First-principles data

Mn1 O4 Pd1 (P2_1/c), neutral vacant Pd site, vs. pure elements, 36 atoms/cell by r²SCAN+rVV10 (remark: doubtful: it includes the strain energy of another functional's geometry) => formation energy E_f 5.7 eV
ordered HfS0.25Se1.25Te0.5 (P3m1), neutral vacant Hf site (site 2 of 4), vs. pure elements, 36 atoms/cell by r²SCAN+D3(BJ) => formation energy E_f 5.1 eV
As2 In1 Pd7 Sb2 (C2/m), neutral As antisite on the Pd site (12-fold site), vs. pure elements, 48 atoms/cell by PET-MAD-S 1.6 (machine-learned potential) => formation energy E_f 1.5 eV
In1 Pd8 Sn2 (Immm), neutral vacant Sn site, vs. pure elements, 33 atoms/cell by DFT (PBEsol) => formation energy E_f 3.7 eV
Au2 Pd3 Sr1 (P6/mmm), neutral Au antisite on the Pd site, vs. pure elements, 36 atoms/cell by DFT (r2SCAN) => formation energy E_f -0.2 eV
TlCuTiTe3 (P-1), neutral Tl-on-Te antisite (next to 3 Ti), 36-atom cell, from the pure elements by DFT-LDA (remark: doubtful: it includes the strain energy of another functional's geometry) => formation energy E_f 1.6 eV
Si2 Ta3 (P4/mbm), neutral Ta antisite on the Si site, Si-rich environment, 30 atoms per supercell by DFT (r2SCAN) => formation energy E_f 4.7 eV
ordered Sr0.25Ca0.75Zn2 (Cm), neutral N in an interstitial position, vs. pure elements, 36 atoms/cell by BEEF-vdW (remark: doubtful: it includes the strain energy of another functional's geometry) => formation energy E_f 0.3 eV
NbMoCr2N2 (P4mm), neutral N vacancy (next to 1 Cr, 4 Mo and 1 Nb), 24-atom cell, from the pure elements by DFT (PBEsol) => formation energy E_f 1.1 eV
CoGeO3 (C2/c), neutral O vacancy (site 2 of 3), 40-atom cell, from the pure elements by DFT (r2SCAN) => formation energy E_f 3.6 eV
ordered Mg0.5Cd0.5Se (P3m1), neutral vacant Se site (site 6 of 6), vs. pure elements, 48 atoms/cell by r²SCAN+D3(BJ)+SOC (remark: doubtful: it includes the strain energy of another functional's geometry) => formation energy E_f 4.8 eV
Hf3TiSe8 (P-3m1), neutral Hf vacancy (site 2 of 2), 36-atom cell, from the pure elements by HSE06+D3(BJ) (remark: doubtful: it includes the strain energy of another functional's geometry) => formation energy E_f 9.2 eV
ordered Ga0.5Al0.5P (C2), neutral vacant Al site (site 1 of 4), vs. pure elements, 32 atoms/cell by DFT (r2SCAN) => formation energy E_f 5.3 eV
WAlN2 (P3m1), neutral W-on-Al antisite (site 1 of 2), 32-atom cell, from the pure elements by DFT (r2SCAN) (remark: doubtful) => formation energy E_f 2.7 eV
Ba2CaPt7Al2 (R-3m), neutral Pt-on-Al antisite, 48-atom cell, from the pure elements by hybrid DFT (HSE06) (remark: doubtful: it includes the strain energy of another functional's geometry) => formation energy E_f 2.2 eV
Br6 Cd2 Sn1 (C2/m), neutral vacant Sn site, vs. pure elements, 36 atoms/cell by PET-OMat-S+D3(BJ) (machine-learned potential) => formation energy E_f 2.1 eV